DFT results

## monoclinic HfO2, C dopant on an O site (C(O)), on the O site with 3 Hf neighbours at a mean 2.08 Å, net spin 1 μB at charge +5 and 0 μB at charge +4
HISS results
remark: it has rearranged away from the named sites; one charge is never the lowest (negative U); other motions may carry the capture; one vibration describes it poorly; such barriers missed their lab check, and real ones can be far lower
Marcus capture barrier (electron capture at charge +5): 0.21 eV

## methylated amorphous SiO2 with 2.8 Si-CH3/nm² and 1.4 OH/nm² (model of SiOCH), reaction O-H* + Ru(EtCp)(dmpd) → O-Ru(dmpd)* + EtCpH (Ru(EtCp)(dmpd) = (2,4-dimethylpentadienyl)(ethylcyclopentadienyl)ruthenium), 1.45 nm² cell
r²SCAN+rVV10 results
remark: not checked against measurements; one patch of a glass that a learned potential made; the slab may have a lower form
reaction energy (from the separated reactants to the adsorbed products): 0.25 eV
reaction energy (from the separated reactants to the separated products): 1.85 eV
desorption energy of the gaseous product: 1.60 eV

## gaseous HNC⁺, doublet, cation of: hydrogen isocyanide
ωB97X-D3(BJ) results
Hirshfeld charge on the C atom: 0.58 e
Hirshfeld charge on the NH group: 0.42 e
Hirshfeld spin population on the C atom: 1.05
Hirshfeld spin population on the NH group: -0.05

## amorphous In-Ga-Zn oxide (In:Ga:Zn = 1:2:1), O atom (bonded to 1 In, 1 Ga and 2 Zn; 2.28 Å from the defect) at an O vacancy holding two H (charge +2; as one H on metal and a hydroxyl; the missing O was bonded to 1 Ga and 3 Zn; nearest metals Zn at 1.8 Å, Zn at 1.9 Å, Zn at 2.1 Å, Ga at 2.4 Å and In at 3.4 Å)
HSE06 on r²SCAN geometries results
remark: such values missed their lab check; a learned potential made the glass
quadrupole coupling C_Q of ¹⁷O: -2.43 MHz

## zinc blende BP, Ru dopant on a B site (Ru(B)), charge +1, no free-carrier scattering, 1e20 defects/cm³
PBEsol (partly with r²SCAN force constants) + T-matrix and Boltzmann transport results
remark: the same calculation in r2SCAN missed its lab check on dopants that give free carriers; from a small supercell, whose images affect the defect strongly
mean phonon-defect scattering rate from the force-constant change alone (1.5 THz): 0.034 ns⁻¹
mean phonon-defect scattering rate from the force-constant change alone (2 THz): 0.11 ns⁻¹
mean phonon-defect scattering rate from the force-constant change alone (3 THz): 0.58 ns⁻¹
mean phonon-defect scattering rate from the force-constant change alone (4 THz): 2.1 ns⁻¹
mean phonon-defect scattering rate from the force-constant change alone (6 THz): 130 ns⁻¹
mean phonon-defect scattering rate from the force-constant change alone (8 THz): 110 ns⁻¹

## 4H-SiC [P6_3mc], defect pair of a F dopant on a C site and a C-on-Si antisite (F(C)–C(Si)), in its lowest form at each charge
HSE06 hybrid DFT results
remark: not checked against measurements
transition level above the valence band top at a hydrostatic volume change of -1.5% (+2/+1): 1.726 eV
transition level above the valence band top at a hydrostatic volume change of +1.5% (+2/+1): 1.684 eV
transition level above the valence band top at +2% biaxial strain in the (001) plane (+2/+1): 1.482 eV
transition level above the valence band top at -1% strain under uniaxial stress along [100] in the most favourable orientation (+2/+1): 1.701 eV
transition level above the valence band top at +1% strain under uniaxial stress along [100] in the most favourable orientation (+2/+1): 1.674 eV

## GeH4 + Al(CH3)3 → GeH3CH3 + AlH(CH3)2 ligand-exchange transition state in the gas phase, singlet path
ωB97X-D3(BJ) results
Al-H distance (forming bond): 1.67 Å
Al-H Mayer bond order (forming bond): 0.48

## F-covered bixbyite In2O3(111) with 3.4 F atoms per nm², reaction In* + 3 F* + 2 HCl(g) → In vacancy + InFCl2(g) + 2 HF(g) at a top In atom (originally bonded to 3 O and 3 F), 1.78 nm² cell
ωB97M-V//r²SCAN+rVV10 results
remark: r2SCAN+rVV10 missed its lab check on which materials etch
overall reaction energy per atom removed: 5.37 eV

## NiSi [Pnma], Cu dopant on a Ni site (Cu(Ni)), rich limits set by the pure elements or spontaneous vacancies, ignoring other compounds
PBEsol on r²SCAN geometries results
remark: not checked against measurements
solution energy (Ni-rich, Cu from bulk Cu): 1.35 eV
solution energy (Si-rich, Cu from bulk Cu): 0.17 eV

## Na–Ca pair (neutral atoms, isolated), lowest electronic state found, relative to the separate atoms
scalar-relativistic LDA results
remark: not checked against measurements
interaction energy (0.125 Å apart): 10992.8 eV
interaction energy (0.15 Å apart): 8031.4 eV
interaction energy (0.2 Å apart): 4641.9 eV
interaction energy (0.25 Å apart): 2906.1 eV
interaction energy (0.3 Å apart): 1950.6 eV
interaction energy (0.35 Å apart): 1390.6 eV

## trigonal Te [P3_121], interstitial H atom (H(i)), in the growth that favours it most, with chemical potentials relative to the elements of -0.71 eV for H
r²SCAN+rVV10 with HSE06 band edges results
remark: an unsure finite-size correction; not checked against measurements
formation energy with Fermi level at valence band top (charge +1): 1.29 eV
formation energy with Fermi level at valence band top (charge 0): 1.83 eV
formation energy with Fermi level at valence band top (charge -1): 2.36 eV
formation energy with Fermi level in mid gap: 1.60 eV

## C [Fd-3m], titanium replacing carbon at the intrinsic stacking fault on the (111) plane, charge 0, relative to its site in the bulk
PBEsol on rescaled r²SCAN geometries (VASP) results
remark: not checked against measurements
site energy (0.3 Å from the fault's middle, in hexagonal stacking): -0.635 eV
site energy (1.8 Å from the fault's middle, in hexagonal stacking): -0.071 eV

## grain boundary diffusion of Cd along the Σ5 (210)[001] symmetric tilt grain boundary in fcc Cu
r2SCAN meta-GGA results
remark: this method missed its lab check
migration barrier of the pair of substitutional Cd and a vacancy on Cu sites (along [001]): 1.39 eV
migration barrier of the pair of substitutional Cd and a vacancy on Cu sites (along [1-20]): 1.39 eV

## the reaction Al(CH2CHCH2)(N(CH3)2)* → Al(CH2CHCH2)* + N(CH3)2* on Al/Ir-terminated IrAl(110)
RPBE//rev-vdW-DF2 results
activation barrier from the adsorbed reactant: 0.95 eV

## substitutional defect Ga_Mo in an unsupported 2H-MoS2 sheet one monolayer thick
HSE06 hybrid DFT results
remark: a charge is only barely stable; such values missed their lab check
transition level above valence band (-1/-2): 2.21 eV
transition level below conduction band (-1/-2): 0.01 eV
transition level relative to the vacuum level (-1/-2): -4.17 eV

## a Si dangling bond (backed by three O) near the interface of SiO2 on the polar faces of 4H-SiC, 4.6 Å into the amorphous SiO2 from interface 1, the Si face, (0001), of 4H-SiC against SiO2, total charge 0, reaction: Si-H + NH3 → Si-NH2 + H2
RPBE results
remark: one path at one site in one model; an end point may not be fully relaxed; not checked against measurements
reverse barrier: 2.33 eV